DFT-r2SCAN run on amorphous InGaZnO4 (cooled at 3 K/ps), Zn atom (bonded to 4 O; 2.54 Å from the defect) at interstitial H (charge +1; as a hydroxyl; nearest metals Ga at 2.3 Å, Zn at 2.4 Å, Zn at 2.5 Å, Ga at 2.6 Å and Zn at 3.2 Å) (remark: not checked against measurements; a learned potential made the glass; without the cell's charged background, about 0.2 eV higher per unit of positive charge; with the core hole its sign may differ) finished: initial-state Zn 1s binding-energy shift (relative to its element's mean in the defect-free film) = 0.29 eV, initial-state Zn 1s binding-energy shift (relative to the same atom without the defect) = -0.02 eV
DFT-PBEsol run on bare α-quartz SiO2(0001), closed by siloxane bridges, band of the Hf-Cl stretch of Cl bonded to Hf (one mode per cell) at the reacting site after the step HfCl4 → HfCl3* + Cl*, 1.4 nm² surface cell (remark: the product may have lower forms) finished: mean length of the stretching bonds = 2.296 Å